Calculated properties

formula	symmetry	functional	remark	formation energy [eV/atom]	experimental value
titanium disulphide (TiS2)	Pca2_1	DFT-PBEsol	doubtful: it includes the strain energy of another functional's geometry	-1.19	TiS2 (hexagonal, P-3m1): formation enthalpy = -407.1 kJ/mol (298 K)
W2TiSnS8	C2/m	DFT-PBEsol	-	-0.73	-
cadmium(II) telluride (CdTe)	-	DFT-PBE	doubtful: it includes the strain energy of another functional's geometry	-0.45	formation enthalpy = -24.3 kcal/mol (298 K)
LaB5P	P4mm	DFT-PBE	-	-0.17	-